w-AlN, complex of an O dopant on a N site and an O dopant on a N site, charge +1, spin 1/2, about Cs symmetry, nucleus: Al with 3 N at 1.88 to 1.91 Å and 1 O at 1.98 Å, 2.96 Å from the atom with the most spin, mean of 2 alike by r2SCAN on HSE06 geometries (remark: this charge is never the stable one) -> ²⁷Al quadrupolar coupling constant 10.4 MHz, Voronoi spin population of the atom 0.107 electrons